We ran HSE06 on the (010) surface plane of PtSeTe (P2$_{1}$/m) (thickness t = 9.8 Å) and found that its WF is 5.07 eV.
We ran r2SCAN on SnMgNa$_{2}$Se$_{4}$ (I-4) and found that its directionally averaged hole effective mass (harmonic mean) is 0.650 m_e, its polycrystalline shear modulus in the Voigt-Reuss-Hill approximation is 7.30 GPa, its Hill-averaged Young's modulus is 19.84 GPa, its second-order elastic constant C$_{11}$ is 50.77 GPa and its second-order elastic constant C$_{12}$ is 22.19 GPa.